According to r²SCAN+rVV10, a surface Al atom (bonded to 6 Ru and 4 Al, and to Cl and W of the adsorbate; level with the adsorbate-free surface's top heavy atom) beside reacted WOCl4 (split into Cl3OW (on Al and Ru) and Cl (on Al and Ru)) on clean (110)-oriented RuAl surface (surface concentration Γ = 1.00 nm⁻²) (remark: other products may be lower) has a length of the shortest aluminum–ruthenium bond of 2.52 Å, a longest Al–Ru bond length of 2.63 Å, a d_min(Al–Al) of 2.92 Å, a d_max(Al–Al) of 3.00 Å, an Al–Cl(ads) bond length of 2.46 Å and an Al–W(ads) bond length of 3.20 Å.